First-principles data

When IrZnF6 (R-3) is calculated with derived from the RPA on formation and cohesion (on r2SCAN's orbitals), the formation energy per fluorine atom in the random phase approximation is -2.44 eV.